First-principles data

compound	system	theory	shortest interfacial B-N bond, adsorbate B to substrate N [Å]	shortest N-H···Cl hydrogen bond length, from surface H to acceptor Cl [Å]	largest Δd(B-Cl) on adsorption [Å]
BCl3 on β-Si3N4(0001) with 6.0 H atoms bonded to surface Si and 6.0 NH groups per nm²	molecularly adsorbed at 0.67 per nm²	r2SCAN+rVV10	1.66	2.43	0.123